Formula; Symmetry; Theory; K0 [GPa]
La3YNi8; R3m; r²SCAN; 114
Y6Sn2SbSe3; C2/m; r²SCAN+rVV10; 67
Mg2HfS4; P4_122; r²SCAN; 72
CaCuP4O12; C2/c; r²SCAN; 39
TaIrGe; F-43m; r²SCAN; 216
Ca2Pd6B; Fm-3m; r²SCAN; 125
lukkulaisvaaraite (Ag2Pd14Te9); -; r²SCAN; 104
CaCrMnC2; I-4m2; r²SCAN; 106